Computed values

thermal atomic layer deposition of CoSi₂ on the silicon-terminated (111) surface of CoSi₂ from Co(TMEDA)Cl₂ followed by Si₂H₆, doses: 10 Pa for 2 s then 100 Pa for 10 s, with 5 s purges, tmeda: tetramethylethylenediamine
functional: a mean-field microkinetic model on RPBE//rev-vdW-DF2 (worse than guessing on published processes)
remark: this model missed its lab check; growth from the precursor alone may be false; the precursor already loosens a ligand as it lands; the model has no sink for the precursor's carbon, so any that stays limits growth; some by-products' volatility is assumed; saturation is unsure, as dense layers rebuild the surface; self-limited growth
net Co GPC at 200 °C: 1.5 atoms/nm²
net Si GPC at 200 °C: 2.9 atoms/nm²
net Co GPC at 300 °C: 0.77 atoms/nm²
net Si GPC at 300 °C: 1.5 atoms/nm²
net Co GPC at 400 °C: 0.52 atoms/nm²
net Si GPC at 400 °C: 1.0 atoms/nm²